With RPBE//r2SCAN+rVV10, we obtain for the removal of one surface atom as SiHF2(g) on (0001) face of 4H-SiC with one H on each top Si atom, after adsorbing 6.1 HF units per nm² (0.98 nm² cell) (remark: not checked against measurements; a rebuilt layer, which a real surface needn't reach; an upper bound; on the hexagonally stacked one of this polytype's two terraces) a removal energy (at the easiest site found, with any ligands taken from the surface) of 2.33 eV. Calculations on the removal of one surface atom as InCl3(g) on initially clean amorphous InGaZnO4 with 6.0 O atoms per nm² each replaced by 2 Cl (1.16 nm² cell) with r2SCAN+rVV10 (remark: not checked against measurements; a rebuilt layer, which a real surface needn't reach; an upper bound; one patch of a glass that a learned potential made) yield a removal energy (at the easiest site found, with any ligands taken from the surface) of 0.98 eV. With rev-vdW-DF2//r2SCAN+rVV10, we obtain for the removal of one surface atom as CF2(g) on H-terminated diamond(100)-(2×1), one H per dimer atom, after adsorption of 2.0 HF per nm² (1.01 nm² cell) (remark: not checked against measurements; a rebuilt layer, which a real surface needn't reach; an upper bound) a removal energy (at the easiest site found, with any ligands taken from the surface) of 5.48 eV. Calculations on the removal of one surface atom as WI5(g) on W(110) slab, initially bare, with I surface coverage of 10.6 atoms per square nanometre (0.85 nm² cell) with rev-vdW-DF2//r2SCAN+rVV10 (remark: not checked against measurements; a rebuilt layer, which a real surface needn't reach; an upper bound) yield a removal energy (at the easiest site found, with any ligands taken from the surface) of 2.74 eV. Calculations on the removal of one surface atom as NH3(g) on H/β-Si3N4(10-10) (13.6 adatoms per nm² on the initially bare surface) (1.32 nm² cell) with r2SCAN+rVV10 (remark: not checked against measurements; a rebuilt layer, which a real surface needn't reach; an upper bound) yield a removal energy (at the easiest site found, with any ligands taken from the surface) of 0.39 eV. Calculations on the removal of one surface atom as NH3(g) on HF-modified GaN(0001) (1.9 HF adsorbed per nm², top Ga initially 75% OH-capped and 25% H2O-capped) (1.05 nm² cell) with rev-vdW-DF2//r2SCAN+rVV10 (remark: not checked against measurements; a rebuilt layer, which a real surface needn't reach; an upper bound; the polar slab has an unscreened field; the starting surface has a lower form) yield a removal energy (at the easiest site found, with any ligands taken from the surface) of 1.14 eV. With rev-vdW-DF2//r2SCAN+rVV10, we obtain for the removal of one surface atom as Au(g) on initially bare Au(111), after adsorbing 6.9 Cl per nm² (0.87 nm² cell) (remark: not checked against measurements; a rebuilt layer, which a real surface needn't reach; an upper bound) a removal energy (at the easiest site found, with any ligands taken from the surface) of 3.47 eV. Calculations on the removal of one surface atom as Ge(g) on initially bare Si0.5Ge0.5(100), with buckled dimers (p(2×2)), after adsorbing 19.6 O per nm² (1.23 nm² cell) with r2SCAN+rVV10 (remark: not checked against measurements; a rebuilt layer, which a real surface needn't reach; an upper bound; one random arrangement of the alloy) yield a removal energy (at the easiest site found, with any ligands taken from the surface) of 4.10 eV. Calculations on the removal of one surface atom as Rh(g) on Rh(111) slab, initially bare, with F surface coverage of 5.4 atoms per square nanometre (0.75 nm² cell) with rev-vdW-DF2//r2SCAN+rVV10 (remark: not checked against measurements; an upper bound; r2SCAN+rVV10's magnetism here may be an artefact) yield a removal energy (at the easiest site found, with any ligands taken from the surface) of 6.56 eV. With RPBE//r2SCAN+rVV10, we obtain for the removal of one surface atom as H2O(g) on fluorinated anatase TiO2(001), with 4.7 terminal F per nm², after adsorbing 6.2 HF per nm² (1.28 nm² cell) (remark: not checked against measurements; a rebuilt layer, which a real surface needn't reach; an upper bound) a removal energy (at the easiest site found, with any ligands taken from the surface) of 0.56 eV. Calculations on the removal of one surface atom as Ir(g) on Ir(100) slab, initially bare, with N surface coverage of 0.9 atoms per square nanometre (1.18 nm² cell) with RPBE//r2SCAN+rVV10 (remark: not checked against measurements; an upper bound) yield a removal energy (at the easiest site found, with any ligands taken from the surface) of 6.66 eV. With r2SCAN+rVV10, we obtain for the removal of one surface atom as Ru(g) on Ru(10-10) slab, initially bare, with S surface coverage of 2.2 atoms per square nanometre (0.92 nm² cell) (remark: not checked against measurements; an upper bound; r2SCAN+rVV10's magnetism here may be an artefact) a removal energy (at the easiest site found, with any ligands taken from the surface) of 7.70 eV. With RPBE//r2SCAN+rVV10, we obtain for the removal of one surface atom as NO(g) on initially bare cubic TaN(100) after substitution of 1.3 N per nm², each by 2 O (0.77 nm² cell) (remark: not checked against measurements; a rebuilt layer, which a real surface needn't reach; an upper bound; r2SCAN+rVV10's magnetism here may be an artefact; the starting surface has a lower form) a removal energy (at the easiest site found, with any ligands taken from the surface) of 7.74 eV. With RPBE//r2SCAN+rVV10, we obtain for the removal of one surface atom as SiCl(g) on Si(111), with one OH on each top Si atom, after replacing 7.8 OH per nm² by Cl (1.15 nm² cell) (remark: not checked against measurements; an upper bound) a removal energy (at the easiest site found, with any ligands taken from the surface) of 4.87 eV. With rev-vdW-DF2//r2SCAN+rVV10, we obtain for the removal of one surface atom as SiS(g) on rearranged form of bare C54-TiSi2(001), after adsorbing 3.8 S per nm² (1.57 nm² cell) (remark: not checked against measurements; a rebuilt layer, which a real surface needn't reach; an upper bound) a removal energy (at the easiest site found, with any ligands taken from the surface) of 4.12 eV. With rev-vdW-DF2//r2SCAN+rVV10, we obtain for the removal of one surface atom as Ag(g) on initially bare Ag(111), after adsorbing 3.5 S per nm² (0.86 nm² cell) (remark: not checked against measurements; an upper bound) a removal energy (at the easiest site found, with any ligands taken from the surface) of 2.93 eV. Calculations on the removal of one surface atom as GeO(g) on Ge(111), with one Cl on each top Ge atom, after adsorbing 14.4 O per nm² (1.25 nm² cell) with r2SCAN+rVV10 (remark: not checked against measurements; a rebuilt layer, which a real surface needn't reach; an upper bound) yield a removal energy (at the easiest site found, with any ligands taken from the surface) of 4.96 eV. With rev-vdW-DF2//r2SCAN+rVV10, we obtain for the removal of one surface atom as H2O(g) on reconstructed fluorinated h-La2O3(0001) with F, after adsorption of 1.7 HF per nm² (1.20 nm² cell) (remark: not checked against measurements; a rebuilt layer, which a real surface needn't reach; an upper bound) a removal energy (at the easiest site found, with any ligands taken from the surface) of 1.25 eV. Calculations on the removal of one surface atom as SiF4(g) on (101) surface of α-cristobalite SiO2 at an initial F coverage of 4.9 nm⁻², after substitution of 2 F for each of 1.8 O atoms per nm² (1.63 nm² cell) with r2SCAN+rVV10 (remark: not checked against measurements; an upper bound) yield a removal energy (at the easiest site found, with any ligands taken from the surface) of 2.31 eV. With RPBE//r2SCAN+rVV10, we obtain for the removal of one surface atom as PdF2(g) on initially bare Pd(111), after adsorbing 7.6 F per nm² (0.79 nm² cell) (remark: not checked against measurements; a rebuilt layer, which a real surface needn't reach; an upper bound; its electronic state is in doubt; r2SCAN+rVV10's magnetism here may be an artefact) a removal energy (at the easiest site found, with any ligands taken from the surface) of 2.05 eV. With HSE06//r2SCAN+rVV10, we obtain for the removal of one surface atom as CuCl(g) on initially clean (111) surface of Cu2O after 2.4 O per nm² have each been replaced by 2 Cl (1.24 nm² cell) (remark: not checked against measurements; a rebuilt layer, which a real surface needn't reach; an upper bound; its electronic state is in doubt) a removal energy (at the easiest site found, with any ligands taken from the surface) of 2.16 eV. With RPBE//r2SCAN+rVV10, we obtain for the removal of one surface atom as ZrBr4(g) on restructured clean m-ZrO2(001) after adsorption of 8.4 HBr molecules per nm² (1.07 nm² cell) (remark: not checked against measurements; a rebuilt layer, which a real surface needn't reach; an upper bound) a removal energy (at the easiest site found, with any ligands taken from the surface) of 0.11 eV. With r2SCAN+rVV10, we obtain for the removal of one surface atom as WO2Br2(g) on initially bare monoclinic WO3(001), after adsorbing 1.8 HBr per nm² (1.08 nm² cell) (remark: not checked against measurements; an upper bound) a removal energy (at the easiest site found, with any ligands taken from the surface) of 4.48 eV.